Computed values

Q: What does DFT-PBEsol give for Ni5Mg4Ga (space group P4/m) (remark: doubtful: it includes the strain energy of another functional's geometry)?
A: The formation energy from the elements is -0.2 eV per atom.